Simulation summary

Formula  Symmetry  Case  Theory  Remark  Result
Ti2WNbO8  Immm  +4.5% [100] uniaxial strain  rSCAN  -  N(E) within ~0.4 eV of EF 0.597 states/eV per atom
ReVS4  P-3m1  (0001)-plane biaxial strain: +0.5%  DFT (LDA)  -  N(E) within ~0.4 eV of EF 0.773 states/eV per atom; highest spin magnetic moment among all atomic sites 0.001 μ_B
NbCrSe2O10  P4  -  DFT-PBE  -  N(E) within ~0.4 eV of EF 0.268 states/eV per atom; spin polarization around the Fermi energy 16.89 %; highest spin magnetic moment among all atomic sites 1.807 μ_B
Pd4GeSi  P-6  -1.5% biaxial strain in the (0001) plane  DFT-PBE  -  N(E) within ~0.4 eV of EF 0.230 states/eV per atom; strain energy Es 3.281 meV per atom; avg. in-plane stress (+ = tension) -2.162 GPa
BiWO4  I4_1/a  -  WC  -  N(E) within ~0.4 eV of EF 0.453 states/eV per atom
V7Ta3Ge6  P-62m  (10-10)-plane biaxial strain: +1.5%  DFT-PBE  -  N(E) within ~0.4 eV of EF 0.757 states/eV per atom; strain energy Es 7.678 meV per atom; avg. in-plane stress (+ = tension) 4.940 GPa
Ge3BiGaTe6  R3m  (0001)-plane biaxial strain: -2.4%  vdW-DF-cx  doubtful: the average over energy may be far from the value at the Fermi level itself, and can even change the other way  N(E) within ~0.4 eV of EF 0.338 states/eV per atom
CrTi2N3  Immm  -  DFT-PBEsol  -  N(E) within ~0.4 eV of EF 0.401 states/eV per atom; spin polarization around the Fermi energy -9.85 %; highest spin magnetic moment among all atomic sites 1.752 μ_B; relative energy vs. C2/m ordering -9.600 meV per atom
Ti2CN  Cmmm  +4.5% shear strain between [100] and [010]  DFT-PBE  -  N(E) within ~0.4 eV of EF 0.315 states/eV per atom; strain energy Es 13.19 meV per atom; stress in shear 9.427 GPa
Mo5Ti3N8  Pmm2  under uniaxial strain of +3% in the [001] direction, other dimensions fixed  DFT-PBEsol  -  N(E) within ~0.4 eV of EF 0.345 states/eV per atom
Al3Ga3N4As2  P3m1  -  LDA+SOC  -  N(E) within ~0.4 eV of EF 0.147 states/eV per atom
IrNbSi  Pnma  -  DFT (LDA)  -  N(E) within ~0.4 eV of EF 0.399 states/eV per atom
Si3C  P3m1  (0001)-plane biaxial strain: +0.8%  DFT (LDA)  -  N(E) within ~0.4 eV of EF 0.167 states/eV per atom
WNbO4  P2_1/c  strained +1.5% in shear between [010] and [001]  DFT-PBE  -  N(E) within ~0.4 eV of EF 0.940 states/eV per atom; strain energy Es 0.355 meV per atom; stress in shear 0.744 GPa
InAgS  Cmme  -  DFT (LDA)  doubtful  N(E) within ~0.4 eV of EF 0.215 states/eV per atom
Pt2LaB  P6_222  +4.5% biaxial strain parallel to (0001), zero out-of-plane strain  DFT-PBE  -  N(E) within ~0.4 eV of EF 0.362 states/eV per atom; strain energy Es 56.00 meV per atom; avg. in-plane stress (+ = tension) 9.659 GPa
SnCu2Ag  P3m1  -  DFT (r2SCAN)  -  N(E) within ~0.4 eV of EF 0.240 states/eV per atom
VMn3Li2O8  R-3m  -  PBE+U  -  N(E) within ~0.4 eV of EF 0.189 states/eV per atom; spin polarization around the Fermi energy 100 %; highest spin magnetic moment among all atomic sites 3.435 μ_B
YVZr2  P3m1  -  DFT (r2SCAN)  -  N(E) within ~0.4 eV of EF 0.948 states/eV per atom; spin polarization around the Fermi energy -6.69 %; highest spin magnetic moment among all atomic sites 1.739 μ_B
ordered W0.75Mo0.25B2  P3m1  -  DFT-PBEsol  -  N(E) within ~0.4 eV of EF 0.282 states/eV per atom
Al3Te4  Fd-3m  -  PBE+D3(BJ)  -  N(E) within ~0.4 eV of EF 0.268 states/eV per atom
Co6ZrGe3Si3  P-6m2  +1.6% [1-100] uniaxial strain  DFT (LDA)  -  N(E) within ~0.4 eV of EF 0.671 states/eV per atom; strain energy Es 2.851 meV per atom; uniaxial tensile stress (negative in compression) 4.772 GPa
Co2Ir  Immm  +4.5% biaxial strain parallel to (010), zero out-of-plane strain  DFT-PBE  -  N(E) within ~0.4 eV of EF 1.596 states/eV per atom; highest spin magnetic moment among all atomic sites 1.555 μ_B; strain energy Es 71.48 meV per atom; avg. in-plane stress (+ = tension) 18.85 GPa
NbHf5C3N3  P3m1  using the Ti5NbC3N3 cell parameters  DFT-PBE  -  N(E) within ~0.4 eV of EF 0.219 states/eV per atom
Hf3VO8  C2/m  -  DFT-PBEsol  doubtful  N(E) within ~0.4 eV of EF 0.278 states/eV per atom; spin polarization around the Fermi energy 99.17 %
CoNiGeSi  Pmm2  -2.25% uniaxial strain along [100], other dimensions held  DFT-PBEsol  -  N(E) within ~0.4 eV of EF 0.428 states/eV per atom; spin polarization around the Fermi energy -20.27 %; highest spin magnetic moment among all atomic sites 0.475 μ_B; strain energy Es 4.141 meV per atom; uniaxial tensile stress (negative in compression) -4.952 GPa
Al2PtCo  P2/m  -  DFT-PBEsol  -  N(E) within ~0.4 eV of EF 0.429 states/eV per atom
ordered TiS0.5SeTe0.5  P3m1  -  r2SCAN+D3(BJ)  -  N(E) within ~0.4 eV of EF 0.436 states/eV per atom
Zr10Al3P3  P-62m  -  DFT-PBEsol  -  N(E) within ~0.4 eV of EF 0.584 states/eV per atom
Hf3Pd2Si3  Cmcm  -  DFT-PBE  -  N(E) within ~0.4 eV of EF 0.392 states/eV per atom
VHf2N3  P-3m1  (11-20)-plane biaxial strain: -1.2%  DFT (r2SCAN)  -  N(E) within ~0.4 eV of EF 0.418 states/eV per atom; strain energy Es 2.882 meV per atom; avg. in-plane stress (+ = tension) -4.300 GPa
ordered TaW0.5Mo0.5Se4  Imm2  -  DFT (LDA)  -  N(E) within ~0.4 eV of EF 0.385 states/eV per atom